DFT results

Within PBEsol, MgSc2GeO6 in P-3m1 (-1.6% biaxial strain in the (0001) plane) is found to have an energy relative to the unstrained cell of 3.416 meV/atom and a mean in-plane stress, positive in tension of -2.932 GPa.
PbCO2Cl in C2/m, #12 (-1% isotropic strain within the (010) plane) was studied in PBEsol, where its energy relative to the unstrained cell equals 0.947 meV/atom and its mean in-plane stress, positive in tension equals -0.970 GPa.
α-Ge3N4 (ε = +2.4% along [11-20], all other strain components zero) was studied in PBEsol (remark: doubtful: two programs disagree under PBEsol), where its energy relative to the unstrained cell equals 6.578 meV/atom.
Within LDA, Sb2Se2Te in R3m, #160 (-1.2% axial strain in the [1-100] direction) is found to have an energy relative to the unstrained cell of 0.853 meV/atom and a uniaxial stress, positive in tension of -0.801 GPa.